- amorphous In-Ga-Zn oxide (In:Ga:Zn = 1:1:2), In atom (with a share of the trapped electrons; neighbours O at 2.22, 2.26 and 2.29 Å; H at 2.09 Å; nearest metal Zn at 2.74 Å; 2.09 Å from the defect) at an O vacancy holding one H (charge -1; as H on metal; the missing O was bonded to 1 In, 1 Ga and 1 Zn; nearest metals Ga at 1.7 Å, In at 2.2 Å, Zn at 2.4 Å, Zn at 3.1 Å and Zn at 3.2 Å): LAK on r2SCAN geometries (remark: such values missed their lab check, which had only other elements; a learned potential made the glass; it may ionize in a larger cell; metals trap two of the electrons, and in HSE06 such forms are almost never as stable as charge +1; the sign means little, as η is near 1) ¹¹⁵In NQCC (C_Q) -220 MHz, asymmetry ηQ of the quadrupole coupling tensor 0.84
- Y on Zr's site in amorphous Ru50Zr50, mean over sites: PBEsol on r2SCAN geometries (remark: not checked against measurements; a learned potential made the glass; only 1 site gave a value; sites were chosen for an easy hop of the host's atom) dopant–vacancy pair binding energy, adjacent Zr vacancy, positive if attractive 0.29 eV
- Au interstitial in a-Si3N4, mean over cells' lowest sites: HSE06 on r2SCAN geometries (remark: not checked against measurements; a learned potential made the glass; charge or spin leaves the guest in some cells; the guest binds to a flaw of the glass in some cells; inside a band) (2+/3+) thermodynamic transition level above the valence band edge -0.02 eV
- α-Al2O3 (R-3c), Ga on Al's site next to a vacancy of Al, charge -2, spin 1/2, about C1 symmetry, nucleus: Ga with 6 O at 1.81 to 2.19 Å, part of the defect, 4.13 Å from the atom with the most spin: r2SCAN on HSE06 geometries (remark: the isotropic part lacks core polarization; in a test radical the isotropic part was over 25% off the all-electron value) A_iso(⁶⁹Ga) -5.21 MHz, axial hyperfine coupling constant b of ⁶⁹Ga (with A∥ = a + 2b) 0.53 MHz
- SiCl2OCH3(ads) → CH3O(ads) + SiCl2(ads) on HfSi(210) (Si termination, cell axes b < c < a): RPBE//rev-vdW-DF2 activation barrier relative to the adsorbed reactant 0.52 eV
- gaseous GaCl2(NMe2), name: dichloro(dimethylamido)gallium: binary-encounter-Bethe (BEB) theory on Hartree-Fock orbitals with an ωB97M-V threshold (remark: this method missed its lab check) total electron ionization (EI) cross-section maximum 16.0 Å²
- hydroxylated α-cristobalite SiO2(101) (single silanols, 4.9 OH/nm²), reaction O-SiH(NMe2)2* + OH → O-SiH(NMe2)(OH)* + NMe2 (ligand's substitution by a radical; following O-H* + SiH(NMe2)3 → O-SiH(NMe2)2* + HNMe2; the grafted Si is bonded to one O of the surface), 1.63 nm² cell: r2SCAN+rVV10 (remark: so low a frequency is only rough) lower bound on the magnitude of the TS imaginary frequency 91 cm⁻¹
- layered hexagonal AlN alloyed with Mg and Hf (8.33% and 8.33% of the cation sublattice, respectively), flat layers imposed, clamped to the wurtzite phase's (0001) plane at 0% biaxial strain, one quasi-random Al40Mg4Hf4N48 cell: GGA-PBEsol (remark: not checked against measurements) a-axis lattice parameter 3.180 Å, c lattice parameter 4.464 Å